| Formula | Space group | System | Method | Remark | Result | lab value |
|---|---|---|---|---|---|---|
| PbAu$_{2}$Y$_{2}$ | #136 | Ag dopant on a Pb site (AgPb), site fraction 1/8 | r²SCAN | - | unit-cell edge length a 7.988 Å; cell parameter along the c axis 7.463 Å; average distance from the dopant site to its 14 nearest neighbors 3.389 Å; relative change in mean atomic volume -0.391 % | - |
| La$_{4}$Sr | #139 | - | r²SCAN | - | unit-cell edge length a 3.820 Å; cell parameter along the c axis 27.72 Å; volumetric mass density 5.283 g/cm^3; ⟨d$_{NN}$⟩ 3.689 Å; minimum nearest-neighbour distance 3.656 Å | - |
| In$_{3}$Au$_{13}$ | #187 | Mg dopant on an In site (MgIn) (site 1 of 2), site fraction 1/6 | r²SCAN | - | unit-cell edge length a 5.888 Å; cell parameter along the c axis 9.616 Å; average distance from the dopant site to its 12 nearest neighbors 2.917 Å; relative change in mean atomic volume -0.768 % | - |
| niobium disilicide (NbSi$_{2}$) | #151 | W dopant on a Nb site (WNb), site fraction 1/9 | r²SCAN | - | unit-cell edge length a 4.780 Å; cell parameter along the c axis 6.565 Å; average distance from the dopant site to its 10 nearest neighbors 2.679 Å; relative change in mean atomic volume -1.018 % | - |
| TaFeSr$_{2}$O$_{6}$ | - | (010) film, with a thickness of about 11 Å | GGA-PBEsol | not the ground state | unit-cell edge length a 5.607 Å; cell length b 9.682 Å; ⟨d$_{NN}$⟩ 2.020 Å; thickness between the outermost atoms 10.37 Å | - |
| BiAgCa$_{2}$Se$_{4}$ | #10 | - | r²SCAN | - | unit-cell edge length a 7.187 Å; cell length b 4.204 Å; cell parameter along the c axis 7.266 Å | - |
| Ni$_{3}$Co$_{3}$Si$_{4}$ | #25 | Pd dopant on a Ni site (PdNi) (next to 2 Co, 3 Ni and 6 Si), site fraction 1/12 | r²SCAN | - | unit-cell edge length a 3.796 Å; cell length b 4.780 Å; cell parameter along the c axis 6.555 Å; average distance from the dopant site to its 11 nearest neighbors 2.559 Å; relative change in mean atomic volume 1.199 % | - |
| B1 ferrous oxide | - | - | r²SCAN | - | unit-cell edge length a 4.266 Å; volumetric mass density 6.145 g/cm^3; ⟨d$_{NN}$⟩ 2.133 Å; average distance between Fe and its 6 nearest neighbours 2.133 Å | a = 4.307 Å (rock-salt, X-ray powder diffraction), density = 5.9 g/cm³ (wüstite) |